Simulation summary

When a vacancy of O in monoclinic ZrO2 (P21/c) (charge -1, spin 1/2, on the O site with 4 Zr at a mean 2.21 Å, about C1 symmetry, nucleus: Zr with 7 O at 2.05 to 2.29 Å, 5.81 Å from the atom with the most spin) is calculated with DD-PBE0 on HSE06 geometries (remark: not checked against measurements), the quadrupole interaction constant eQV_zz/h for zirconium-91 is -24.5 MHz.